First-principles data

Compound, Symmetry, Theory, Formation energy [eV per atom]
orthorhombic BaTeI, "Immm, orthorhombic", SevenNet-0 (machine-learned potential), -1.64
tetragonal Ba4SbTe2Cl, "I4/mmm, tetragonal", r2SCAN+D3(BJ)-ATM, -2.03
Ga5Sb3Se3, Pmm2, r²SCAN, -0.41
tetragonal ordered GaP0.5Sb0.5, "I-42d, tetragonal", r2SCAN+D3(BJ), -0.33